Calculated properties

- RuPt6Ni (P4/mmm, no. 123): SevenNet-0 (machine-learned potential) (remark: without LO-TO splitting) highest zone-center phonon 177 cm-1